Simulation summary

Q: What does r2SCAN on r2SCAN+rVV10 geometries give for a surface Ru atom (bonded to H and 9 Ru, and to Si of the adsorbate; 1.1 Å below the adsorbate-free surface's top heavy atom) beside reacted SiH3(NiPr2) (split into C6H14NSi (on O and Ru) and 3 × H (on Ru)) on 0.25 ML O(hcp)/Ru(0001)-(2×2) (adsorption density 0.99 nm⁻²) (remark: other products may be lower)?
A: The ground-state QTAIM charge of Ru is -0.14 e and the Bader charge of Ru with the core hole (hole charge included) is -0.44 e.